trigonal WMoSe<sub>3</sub>Te in #164; AM05; calculated smallest direct gap 1.089 eV
orthorhombic CsPbI<sub>3</sub> in #63, under biaxial strain of +0.8% in the (001) plane; r2SCAN meta-GGA; median energy of the optical transitions 5.074 eV; energy relative to the unstrained cell 0.340 meV/atom; mean in-plane stress, positive in tension 0.165 GPa
TaV2C2 in R-3m; MACE-MPA-0 (machine-learned potential); volume 11.0 Å³/atom
trigonal C<sub>6</sub>H<sub>10</sub>O<sub>3</sub> in #145, at a pressure of 8 GPa; optB88-vdW; calculated smallest direct gap 4.176 eV
tetragonal CoPt<sub>2</sub>Cu in #123; BEEF-vdW (remark: without LO-TO splitting); highest zone-center phonon 237 cm-1
trigonal RuAl<sub>4</sub>Ni<sub>5</sub> in #156; r2SCAN meta-GGA; density of states within about 0.2 eV of the Fermi level 0.779 states/eV per atom; spin polarisation near the Fermi level -41.35 %; largest spin moment on one atom 0.848 μB
MnNi5Al in P4/mmm; PBEsol+DMFT (remark: not the ground state); largest lasting moment of a d shell in the paramagnet 3.070 μB; largest instantaneous moment of a d shell 3.351 μB
K3TaSe4 in I-42m; DFT (PBEsol); calculated band gap 2.42 eV
monoclinic CuAuIn<sub>3</sub> in #10; N12; density of states within about 0.2 eV of the Fermi level 0.378 states/eV per atom
cubic Ba<sub>2</sub>ScAuSe<sub>6</sub> in #225; DFT-LDA; density of states within about 0.2 eV of the Fermi level 0.644 states/eV per atom
Ta2NbGe2 in P4/mbm; DFT (PBEsol); lowest optical phonon at the zone centre (negative if imaginary) 70.76 cm⁻¹
triclinic NaAgI<sub>6</sub> in #2, +1.5% biaxial strain parallel to (001), zero out-of-plane strain; r2SCAN meta-GGA; energy relative to the unstrained cell 1.291 meV/atom; mean in-plane stress, positive in tension 0.296 GPa